Simulation summary

Co₃Sr₂BaO₆ (C2, monoclinic) was studied in DFT (LDA), where its net magnetic moment μ equals 0.74 μB/atom.
Within Vashishta (force field), orthorhombic tridymite (SiO₂) (C222₁, orthorhombic) (+1.12% shear deformation between [001] and [010]) is found to have an E(ε) − E(0) of -4.067 meV per atom and a tangential stress of 0.993 GPa.
An ultrathin sheet of GaIn₂Te₃ was studied in DFT-PBEsol, where its mean NN distance equals 2.691 Å, its distance between the outermost atomic planes equals 5.754 Å, its lattice parameter a equals 4.201 Å, its cell parameter along the b axis equals 21.83 Å and its avg. NN distance at the Te site (3 neighbors) equals 2.781 Å.
Within DFT-PBEsol, SrCaZrFeO6 (F-43m) is found to have a net magnetic moment μ of 0.20 μB/atom.
Within PET-MAD-S 1.6+D3(BJ) (machine-learned potential), GaInPAs (Pm, monoclinic) ((100) plane strained biaxially by +2.4%) is found to have a mean atomic volume of 24.3 Å^3/atom.
Within HSE06@PBE, a sheet of ZrSnS4 (+1.6% uniaxial strain in its plane, at right angles to a shortest lattice vector) is found to have a calculated direct gap E_g,dir of 1.801 eV.
AlCo₂Mo (Fm-3m, cubic) was studied in DFT-PBE, where its net magnetic moment μ equals 0.69 μB/atom.
Within DFT-PBEsol, TaSbO (P21/c) is found to have a formation enthalpy of -1.04 eV per atom.